Computed values

We ran r2SCAN on Ni3Sn4 on AlN(10-10) and found that its interface energy is 2.24 J/m2.
We ran HSE06 + spin-orbit coupling on the gallium phosphide/In0.3125Ga0.6875As0.25P0.75 heterojunction (substrate: GaP(001)) and found that its electron barrier from the first layer into the second layer is -0.100 eV, its hole barrier from the first layer into the second layer is -0.364 eV, its calculated E_g(first layer) is 2.218 eV and its calculated E_g(second layer) is 1.754 eV.
When the neodymium monotelluride (100) [Fm-3m]/gallium antimonide (110) [F-43m] interface is calculated with r2SCAN+rVV10 (remark: this method failed a lab check: work of separation), the work of separation (WoS) is 0.86 J/m2.
When the hafnium nitride (100) [Fm-3m]/iron monosilicide (100) [P2_13] interface is calculated with r2SCAN+rVV10, the minimum distance across the interface d_min is 2.06 angstrom and the interface dipole is -1.75 eV.
We ran r2SCAN+rVV10 on the molybdenum ditelluride (0001) [P6_3/mmc]/NaTmS2(0001) [R-3m] interface and found that its work of separation (WoS) is 0.28 J/m2, its minimum distance across the interface d_min is 3.11 angstrom and its interface dipole is 0.88 eV.
When the yttrium tetraboride (100) [P4/mbm]/hexaindium heptasulfide (101) [P2_1/m] interface is calculated with r2SCAN+rVV10, the minimum distance across the interface d_min is 1.89 angstrom and the interface dipole is -0.61 eV.
When crystalline Ta3HfN4 on amorphous Al2O3 with 4.5 O/nm² between them is calculated with r2SCAN with HSE06 band edges (remark: a learned potential made the glass; doubtful), the p-type Schottky barrier is 3.656 eV.
When the tantalum monoboride (010) [Cmcm]/Bi2Te2S(0001) [R-3m] interface is calculated with r2SCAN+rVV10 (remark: this method failed a lab check: work of separation), the work of separation (WoS) is 2.63 J/m2.